With ωB97M-V//r²SCAN+rVV10, we obtain for Mo(CO)6 adsorbed on amorphous SiO2 with 2.1 OSiMe3 and 2.1 OH per nm² (molecular adsorbate, areal density 0.69 nm⁻²) (remark: not checked against measurements; one small patch, and a learned potential made the glass; the surface is metastable, as it has a lower form) a ΔE_ads (negative means binding) of -0.75 eV.